Computed values

## LuZrCo2Si2 in P2_1/m, monoclinic
DFT-PBEsol results
magnetic moment: 0.00 μB per atom